Calculated properties

Ge(100)-(2×1), with one OH and one H on each dimer, and every OH on the same side of the row, reaction O-H* + TiCl4 → O-TiCl3* + HCl (first ligand exchange), 1.28 nm² cell; r2SCAN+rVV10; difference in zero-point energy between the transition state and the adsorbed state -0.11 eV; zero-point vibrational contribution to the energy of the activated complex, relative to the separated reactants -0.08 eV; zero-point vibrational energy (ZPVE) correction to the adsorption energy of the reactant before it reacts 0.03 eV; ΔZPE of reaction (separated reactants → separated products) -0.11 eV
hydroxylated monoclinic HfO2 (-111) with terminal and bridging OH densities of 2.3 and 2.3 nm⁻² respectively, reaction O-H* + ZrBr4 → O-ZrBr3* + HBr (first ligand exchange), 1.31 nm² supercell; r2SCAN+rVV10 (remark: other bonds change too); ZPE(TS) − ZPE(adsorbed reactants) -0.13 eV; zero-point correction to ETS − E(separated reactants) -0.11 eV; ΔZPE (separated reactants → separated products) -0.13 eV
α-cristobalite SiO2(101) with 4.9 single silanols per nm², reaction O-Sb(OEt)2* + Te(SiMe3)2 → O-Sb(OEt)(Te(SiMe3))* + SiMe3(OEt) (ligand swap with a co-reactant; following O-H* + Sb(OEt)3 → O-Sb(OEt)2* + EtOH; the grafted Sb is bonded to one O of the surface), 1.63 nm² cell; r2SCAN+rVV10; difference in zero-point energy between the transition state and the adsorbed state -0.01 eV; zero-point vibrational contribution to the energy of the activated complex, relative to the separated reactants -0.02 eV; zero-point vibrational energy (ZPVE) correction to the adsorption energy of the reactant before it reacts 0.00 eV; ΔZPE of reaction (separated reactants → separated products) 0.01 eV